First-principles data

According to GGA-PBEsol, the band of the antisymmetric Mo-O stretch of O bonded to Ga and Mo (mixed with the Ga-O stretch of O bonded to Ga and Mo; one mode per cell) at the reacting site after the step O-H* + O-MoO2Cl* → (O)2MoO2* + HCl (earlier: MoO2Cl2 binds at O-H and loses Cl as HCl) on amorphous InGaZnO4 with 6.9 OH per nm² (1.2 nm² cell) (remark: such values missed their lab check in r2SCAN+rVV10; one small patch, and a learned potential made the glass; the product may have lower forms) has a harmonic wavenumber of 744 cm-1.

At the r2SCAN+rVV10 level, a single Pt adatom on Ta(110) with both in-plane lattice constants reduced by 3% shows a distance to the nearest Ta atom (at the easiest hop's saddle) of 2.48 Å, a height above the clean surface's outermost atom (at the easiest hop's saddle) of 1.92 Å, a Bader charge (at the easiest hop's saddle) of -1.00 e and a magnitude of its Hirshfeld spin moment (at the easiest hop's saddle) of 0.00 μB.

According to r2SCAN on HSE06 geometries, F on O's site next to F on O's site in θ-Al2O3 (C2/m) (charge -1, spin 1/2, on the O site with 3 Al at a mean 1.83 Å and the O site with 3 Al at a mean 1.79 Å, about C1 symmetry, nucleus: O with 3 Al at 1.75 to 1.90 Å, 3.06 Å from the atom with the most spin) has a quadrupole coupling eQVzz/h of ¹⁷O of 2.55 MHz and a net spin on the atom (in its Voronoi cell) of 0.039 electrons.

At the HSE06 ΔSCF on r2SCAN+rVV10 geometries level, a surface Cl atom (bonded to Si of the adsorbate; 3.5 Å above the adsorbate-free surface's top heavy atom) beside reacted SiH2I2 (split into ClH2ISi (with Cl from the slab, with no bond to the surface) and I (on Ge)) on Cl/Si₀.₅Ge₀.₅(100)-(2×1) with two Cl per dimer, one on each atom (adsorbate coverage of 0.82 per nm²) (remark: its lab check passed, but had no case like this; one random arrangement of the alloy; other products may be lower) shows a core-level Cl 2p3/2 binding energy (from the vacuum level of the adsorbate-free surface, calibrated to one measured line) of 205.22 eV.